Computed values

Cd2Zn2S3Te (P3m1), Sb substituting for Te, 1 in 4 by HSE06+D3(BJ) (remark: doubtful) → M_tot per cell 0.005 μ_B, maximum local spin moment 0.002 μ_B
Li2TiWO6 (R3, #146), neutral Li-on-Ti antisite defect, supercell of 40 atoms by GGA-PBE (remark: doubtful: the result may have an error that comes from the set-up or the analysis) → average nearest-neighbor outward relaxation at the defect site 0.136 Å